Calculated properties

Sn<sub>2</sub>GeTe<sub>3</sub> (P-3m1, No. 164) (+2% uniaxial strain along [0001]) was studied in r2SCAN, where its stress along the uniaxial loading direction (positive for tension) equals 0.829 GPa.
InGa<sub>2</sub>Sb<sub>2</sub>As (P3m1, No. 156) was studied in PBEsol, where its average volume per atom equals 28.5 Å³/atom.
Within LDA, LiAuClI (Pmm2, No. 25) (remark: doubtful) is found to have a hole effective mass m<sub>h</sub>* harmonically averaged over directions of 0.465 m_0.
MgCd<sub>3</sub>Zn<sub>4</sub>O<sub>8</sub> (P3m1, No. 156) (+1% uniaxial strain along [0001]) was studied in MACE-MPA-0 (machine-learned potential), where its average volume per atom equals 14.0 Å³/atom.
Within rev-vdW-DF2, ReCl6 (R-3) (at 6 GPa) is found to have an average volume per atom of 19.8 Å³/atom.
t-ZrO<sub>2</sub> (-3.6% biaxial strain in the (110) plane) was studied in revPBE, where its theoretical band gap E<sub>g</sub> equals 3.81 eV. In the lab, unstrained ZrO2 (tetragonal, P42/nmc) shows a band gap of 5.8 eV.
SrPbHf<sub>2</sub>O<sub>6</sub> (Pmm2, No. 25) (+3% biaxial strain in the (001) plane) was studied in PBE, where its maximum distance from Sr to its first-shell neighbors equals 3.117 angstrom and its strain component in the direction normal to (001) equals -1.690 %.
Within GLLB-SC, ordered Ge<sub>0.25</sub>Si<sub>0.75</sub>O<sub>2</sub> (C2, No. 5) (+0.5% biaxial strain in the (001) plane) is found to have a theoretical band gap E<sub>g</sub> of 8.06 eV.
Within PBEsol, LiNbSO (Pmm2) (-1.6% uniaxial strain along [100]) is found to have a N(E) within ~0.2 eV of E<sub>F</sub> of 0.302 states/eV per atom and a mean Fermi velocity ⟨v<sub>F</sub>⟩ of 2.832 10⁵ m/s.
Within r2SCAN, Na<sub>2</sub>Cl<sub>3</sub> (R-3c, No. 167) is found to have an average volume per atom of 24.2 Å³/atom.
ScPb<sub>2</sub>TaO<sub>6</sub> (Pmm2, No. 25) (+2% biaxial strain in the (001) plane) was studied in PBEsol, where its maximum distance from Pb to its first-shell neighbors equals 2.679 angstrom and its strain component in the direction normal to (001) equals -1.606 %.
Within LDA, PbSi<sub>2</sub>C<sub>3</sub> (I-4m2, No. 119) is found to have a theoretical lowest direct bandgap of 1.428 eV.
Within PBE+D3(BJ), NbW<sub>3</sub>S<sub>7</sub>Se (Pm, No. 6) (-2% biaxial strain in the (001) plane) (remark: doubtful: the average over energy may be far from the value at the Fermi level itself, and can even change the other way) is found to have a N(E) within ~0.4 eV of E<sub>F</sub> of 0.244 states/eV per atom.
Hf<sub>2</sub>SnPtS<sub>8</sub> (P2/m, No. 10) (-2.4% uniaxial strain along [100]) was studied in revPBE, where its electron effective mass m* equals 0.46 m_0.
beta-CuPd (+2% biaxial strain in the (001) plane, other dimensions held) was studied in AM05 (remark: without LO-TO splitting), where its top zone-centre optical mode equals 201 cm⁻¹.
Sn3SiGe2N6 (C2/m) was studied in revTPSS, where its N(E) within ~0.4 eV of E<sub>F</sub> equals 0.117 states/eV per atom.
Within r2SCAN+rVV10, ordered As<sub>2</sub>S<sub>1.5</sub>Te<sub>1.5</sub> (R3m, No. 160) is found to have a formation energy per atom of -0.07 eV atom⁻¹.
Within PET-OMat-S (machine-learned potential), Y<sub>3</sub>Sc<sub>2</sub>Al<sub>3</sub>N<sub>8</sub> (Cm, No. 8) is found to have a formation energy per atom of -1.49 eV atom⁻¹.
NaCl-type ZrS was studied in PET-OMAD-S (machine-learned potential), where its isotropic shear modulus μ (Hill approximation) equals 45.91 GPa, its VRH Young's modulus equals 123.8 GPa, its elastic tensor component C<sub>11</sub> equals 319.9 GPa, its elastic tensor component C<sub>12</sub> equals 43.27 GPa, its elastic tensor component C<sub>44</sub> equals 17.06 GPa and its isotropic Poisson ratio (VRH) equals 0.348.
Within PBE, Mg6Cu16Si7-type Nb<sub>6</sub>Ni<sub>16</sub>Ge<sub>7</sub> is found to have a total magnetic moment per atom of 0.00 μB per atom.
TiRuNi<sub>2</sub>Si<sub>8</sub> (Cmmm, No. 65) (at 12 GPa) was studied in PBEsol, where its a-axis lattice constant equals 6.809 angstrom, its cell parameter along the b axis equals 12.87 angstrom, its c-axis lattice parameter equals 3.605 angstrom, its theoretical density equals 5.161 g/cm³, its average nearest-neighbour interatomic distance equals 2.312 angstrom and its minimum first-shell distance around Ti equals 2.499 angstrom.
Within PBEsol, CoNiGeSi (P21) (+1% biaxial strain in the (001) plane) is found to have a N(E) within ~0.2 eV of E<sub>F</sub> of 0.455 states/eV per atom, an E<sub>strained</sub> − E<sub>unstrained</sub> of 1.950 meV atom⁻¹ and a half-trace of the in-plane stress tensor (compression negative) of 2.713 GPa.
EuBi<sub>3</sub> (P4/mmm, No. 123) (+1.5% biaxial strain in the (001) plane, other dimensions held) was studied in PET-OMat-S (machine-learned potential), where its E<sub>strained</sub> − E<sub>unstrained</sub> equals 4.233 meV atom⁻¹ and its half-trace of the in-plane stress tensor (compression negative) equals 1.346 GPa.
Within MACE-MPA-0 (machine-learned potential), ZrNb2MoN4 (P2/m) is found to have an average volume per atom of 11.1 Å³/atom.
Li<sub>2</sub>Pd<sub>2</sub>PtSN<sub>8</sub> (C2/m, No. 12) (+0.75% shear strain between [010] and [001]) was studied in PBE, where its theoretical band gap E<sub>g</sub> equals 0.00 eV.
ordered Ge<sub>0.4</sub>Si<sub>0.6</sub> (Cm, No. 8) was studied in GFN1-xTB (tight binding), where its average volume per atom equals 22.9 Å³/atom.
Zn<sub>3</sub>P<sub>2</sub> (Pn-3m, No. 224) (on the lattice of Zn3As2) was studied in r2SCAN (remark: doubtful), where its N(E) within ~0.2 eV of E<sub>F</sub> equals 0.089 states/eV per atom.
InGa<sub>2</sub>Al<sub>3</sub>N<sub>6</sub> (P3m1, No. 156) was studied in PBEsol, where its average volume per atom equals 11.6 Å³/atom.
Within Stillinger-Weber (force field), ordered CdSe<sub>0.8</sub>Te<sub>0.2</sub> (I-4m2, No. 119) is found to have an average volume per atom of 28.9 Å³/atom.
Y3GaC (Pm-3m) (on the lattice of Y3PbC) was studied in r2SCAN, where its theoretical band gap E<sub>g</sub> equals 0.00 eV.
Co<sub>4</sub>InBi (P-6m2, No. 187) was studied in vdW-DF-cx, where its N(E) within ~0.2 eV of E<sub>F</sub> equals 1.704 states/eV per atom, its near-E<sub>F</sub> spin polarization equals -58.22 % and its maximum site-projected spin moment equals 1.221 Bohr magnetons.
ScBN2 (P-6m2) (on the lattice of AlBN2) was studied in LDA, where its N(E) within ~0.2 eV of E<sub>F</sub> equals 0.388 states/eV per atom and its mean Fermi velocity ⟨v<sub>F</sub>⟩ equals 2.824 10⁵ m/s.